First-principles data

single Se vacancy in suspended monolayer 2H-WSe$_2$ subjected to 4% equibiaxial tension by HSE06 (remark: may be a broken-symmetry spin state; such sites, shapes and spins missed their lab check) → total magnetic moment (spin only) in charge state -1 1 μB
interstitial H near the interface between nitrided SiO$_2$ and the polar faces of 4H-SiC, 1.9 Å into the amorphous SiO2 from interface 1, the Si face, (0001), of 4H-SiC against nitrided SiO2, bonded to 1 N at charge +1, bonded to 1 Si at charge -1 by HSE06 (remark: one site in one model) → integrated spin density in charge state -1 0.00 μB, d(H–Si), shortest bond of the H atom, q = -1 1.469 angstrom, IAO-based partial atomic charge on H at total charge -1 -0.22 e
C substituting for S in free-standing monolayer 1T-HfS$_2$ by HSE06 (remark: the same atoms are lower as another defect; such sites, shapes and spins missed their lab check) → total magnetic moment (spin only) in charge state 0 0.0 μB, C–S bond length to the nearest neighbor (q = 0) 1.90 angstrom, Bader charge of C for the defect in charge state 0 -1.40 e, total magnetic moment (spin only) in charge state -1 1 μB, C–Hf bond length to the nearest neighbor (q = -1) 2.15 angstrom, Bader charge of C for the defect in charge state -1 -1.49 e
an O vacancy with added S near the interface of amorphous SiO2 on amorphous InGaZnO4, 1.3 Å into the amorphous InGaZnO4 from interface 1 by HSE06 (remark: one site in one model) → integrated spin density in charge state +2 0.00 μB, d(S–O), shortest bond of the S atom, q = +2 1.716 angstrom, IAO-based partial atomic charge on S at total charge +2 0.10 e
magnesium on the gallium site with added hydrogen near the interface of a-Al$_2$O$_3$ on a-InGaZnO$_4$, 2.3 Å into the amorphous InGaZnO4 from interface 1 by HSE06 (remark: one site in one model) → integrated spin density in charge state +1 1 μB, largest atomic Hirshfeld spin population, on O, charge state +1 0.49 μB
interstitial H near the Si$_4$O$_5$N$_2$/Si(001) interface, 0.1 Å into the Si from interface 1, bonded to 1 N at charge +1, bonded to 1 Si at charge -1 by HSE06 (remark: one site in one model) → integrated spin density in charge state +1 0.00 μB, d(H–N), shortest bond of the H atom, q = +1 1.034 angstrom, IAO-based partial atomic charge on H at total charge +1 0.33 e
tin on the indium site with added hydrogen near the interface of a-Al$_2$O$_3$ on a-In$_3$GaZn$_2$O$_8$, 0.0 Å into the amorphous Al2O3 from interface 1 by HSE06 (remark: one site in one model) → integrated spin density in charge state 0 0.00 μB
interstitial H near the interface of amorphous Al2O3 on amorphous InGa3Zn2O8, 0.6 Å into the amorphous Al2O3 from interface 1, bonded to 1 O at charge +1, bonded to 2 O at charge -1 by HSE06 (remark: one site in one model; the H stays a proton, with its electrons on the stack's own atoms) → integrated spin density in charge state 0 1 μB, d(H–O), shortest bond of the H atom, q = 0 1.016 angstrom, IAO-based partial atomic charge on H at total charge 0 0.36 e, largest atomic Hirshfeld spin population, on Ga, charge state 0 0.31 μB
one O2 molecule on free-standing monolayer 1H-MoS2 with one S vacancy in the upper face, in its physisorption well on the upper side by HSE06-D3(BJ) on r²SCAN+rVV10 geometries (remark: the molecule can also react with the sheet) → net spin magnetisation 2 μB, computed occupied–unoccupied gap at the Brillouin-zone centre (80-atom periodic sheet) 1.70 eV
silicon dangling bond back-bonded to three oxygen atoms near the interface of SiO$_2$ with Si(111), 4.8 Å into the amorphous SiO2 from interface 2 by HSE06 (remark: one site in one model) → integrated spin density in charge state -1 0.00 μB, d(Si–O), shortest bond of the Si atom, q = -1 1.7 angstrom, IAO-based partial atomic charge on Si at total charge -1 0.86 e
interstitial O near the interface of orthorhombic HfO2(100) on amorphous SiO2, 1.3 Å into the amorphous SiO2 from interface 1, bonded to 1 O + 1 Si at charge 0, bonded to 1 Hf + 1 Si at charge -2 by HSE06 (remark: one site in one model) → integrated spin density in charge state -2 0.00 μB, d(O–Si), shortest bond of the O atom, q = -2 1.592 angstrom, IAO-based partial atomic charge on O at total charge -2 -0.89 e
free-standing 2H-MoSe$_2$ monolayer with Fe at the Mo site by HSE06 (remark: the spin is unsure; such sites, shapes and spins missed their lab check) → total magnetic moment (spin only) in charge state -2 4 μB
Ge vacancy near the interface of SiO2 on relaxed Si0.75Ge0.25(001), 7.9 Å into the Si0.75Ge0.25 from interface 1, at a site bonded to 1 Ge + 3 Si by HSE06 (remark: one site in one model) → integrated spin density in charge state -1 1 μB, nearest Si–Si spacing across the vacancy for q = -1 2.84 angstrom, largest atomic Hirshfeld spin population, on Si, charge state -1 0.45 μB
near-interfacial nitrogen vacancy in the Si$_2$N$_2$O/Si(001) system, 3.2 Å into the amorphous Si2N2O from interface 2, at a site bonded to 3 Si by HSE06 (remark: one site in one model) → integrated spin density in charge state -1 0.00 μB, nearest Si–Si spacing across the vacancy for q = -1 2.29 angstrom
C_BV_N centre in freestanding single-layer hexagonal BN by HSE06 (remark: such sites, shapes and spins missed their lab check) → total magnetic moment (spin only) in charge state -2 0.0 μB, C–N bond length to the nearest neighbor (q = -2) 1.40 angstrom, Bader charge of C for the defect in charge state -2 -0.07 e
near-interface Si vacancy in Si$_3$N$_4$/Si(001), 3.8 Å into the Si from interface 2, at a site bonded to 4 Si by HSE06 (remark: one site in one model) → integrated spin density in charge state -1 1 μB, nearest Si–Si spacing across the vacancy for q = -1 2.55 angstrom, largest atomic Hirshfeld spin population, on Si, charge state -1 0.27 μB
N on O's site with added H near the interface of amorphous HfO2 on amorphous InGaZn4O7, 2.7 Å into the amorphous InGaZn4O7 from interface 1 by HSE06 (remark: one site in one model; the passivant doesn't stay bonded at the defect; its depth differs with its charge) → integrated spin density in charge state +3 1 μB, largest atomic Hirshfeld spin population, on N, charge state +3 0.61 μB
vacancy of Cl in free-standing monolayer ZrNCl (β) by HSE06 (remark: a carrier spreads over the cell; such sites, shapes and spins missed their lab check) → total magnetic moment (spin only) in charge state 0 1 μB
V_O near the a-HfO$_2$/a-InGa$_3$Zn$_2$O$_8$ interface, 5.5 Å into the amorphous HfO2 from interface 2, at a site bonded to 4 Hf by HSE06 (remark: one site in one model) → integrated spin density in charge state +2 0.00 μB, nearest Hf–Hf spacing across the vacancy for q = +2 3.56 angstrom
an N vacancy near the interface of SiO2 on GaN(1-100), 0.6 Å into the GaN from interface 2, at a site bonded to 3 Ga + 1 Si by HSE06 (remark: one site in one model; the defect moves or rebonds away from this site) → integrated spin density in charge state +1 0.00 μB, shortest Si-Ga internuclear distance across the vacancy with the defect in charge state +1 2.97 angstrom
O dangling bond (backed by one Ge) with added H near the interface of GeO2 on Ge(001) (model 2), 4.3 Å into the amorphous GeO2 from interface 2 by HSE06 (remark: one site in one model) → integrated spin density in charge state 0 0.00 μB
O vacancy with added N near the amorphous HfO$_2$/amorphous In$_3$GaZn$_2$O$_8$ interface, 0.5 Å into the amorphous In3GaZn2O8 from interface 2 by HSE06 (remark: one site in one model) → integrated spin density in charge state +1 0.00 μB, d(N–O), shortest bond of the N atom, q = +1 1.483 angstrom, IAO-based partial atomic charge on N at total charge +1 -0.74 e
single oxygen vacancy near the interface between (100)-oriented orthorhombic Hf$_{0.5}$Zr$_{0.5}$O$_2$ and the amorphous SiO$_2$ beneath it, 2.1 Å into the amorphous SiO2 from interface 2, at a site bonded to 2 Si by HSE06 (remark: one site in one model) → integrated spin density in charge state +1 1 μB, nearest Si–Si spacing across the vacancy for q = +1 2.84 angstrom, largest atomic Hirshfeld spin population, on Si, charge state +1 0.33 μB
Se_W in free-standing monolayer Janus 2H-WSSe by HSE06 (remark: such sites, shapes and spins missed their lab check) → total magnetic moment (spin only) in charge state +1 1 μB, total magnetic moment (spin only) in charge state -1 1 μB, total magnetic moment (spin only) in charge state -2 0.0 μB
O atom adsorbed on the surface of a freestanding 1T-ZrSe$_2$ monolayer by HSE06 (remark: the same atoms are lower as another defect; a carrier spreads over the cell; such sites, shapes and spins missed their lab check) → total magnetic moment (spin only) in charge state +1 1 μB, O–Se bond length to the nearest neighbor (q = +1) 1.99 angstrom, Bader charge of O for the defect in charge state +1 -1.16 e, total magnetic moment (spin only) in charge state -1 1 μB, O–Zr bond length to the nearest neighbor (q = -1) 1.75 angstrom, h_O above the outer atomic plane (q = -1) 1.18 angstrom
O vacancy with 2 of its neighboring O swapped for 2 N, near the a-HfO$_2$/a-In$_2$O$_3$ interface, 5.4 Å into the amorphous HfO2 from interface 1 by HSE06 (remark: one site in one model) → integrated spin density in charge state 0 0.00 μB
Mo on W's site beside an adatom of H in free-standing monolayer 2H-WS2 by HSE06 (remark: such sites, shapes and spins missed their lab check) → total magnetic moment (spin only) in charge state +1 0.0 μB, Mo–S bond length to the nearest neighbor (q = +1) 2.36 angstrom, Bader charge of Mo for the defect in charge state +1 1.25 e, H–S bond length to the nearest neighbor (q = +1) 1.35 angstrom, h_H above the outer atomic plane (q = +1) 1.25 angstrom, Bader charge of H for the defect in charge state +1 0.11 e
single O$_2$ molecule on suspended graphene with a one-ring hexavacancy whose 6 edge carbons are substituted by oxygen, at the transition state for passing through by RPBE-D3(0) on r²SCAN+rVV10 geometries → net spin magnetisation 2 μB
oxygen vacancy with 2 incorporated fluorine atoms near the interface of amorphous Al$_2$O$_3$ on amorphous InGaZn$_4$O$_7$, 1.9 Å into the amorphous Al2O3 from interface 1 by HSE06 (remark: one site in one model) → integrated spin density in charge state 0 0.00 μB
V_O near the Al$_2$O$_3$/Al$_{0.25}$Ga$_{0.75}$N(0001) interface, 3.9 Å into the amorphous Al2O3 from interface 2, the N face, (000-1), of Al0.25Ga0.75N against Al2O3, at a site bonded to 4 Al by HSE06 (remark: one site in one model) → integrated spin density in charge state 0 0.00 μB, nearest Al–Al spacing across the vacancy for q = 0 2.80 angstrom
V_O near the a-HfO$_2$/a-InGaZnO$_4$ interface, 3.7 Å into the amorphous HfO2 from interface 1, at a site bonded to 4 Hf by HSE06 (remark: one site in one model) → integrated spin density in charge state +2 0.00 μB, nearest Hf–Hf spacing across the vacancy for q = +2 3.35 angstrom
one Ar atom on free-standing graphene with a divacancy whose 4 rim atoms are replaced by N, in its physisorption well by r²SCAN+rVV10 → net spin magnetisation 0.00 μB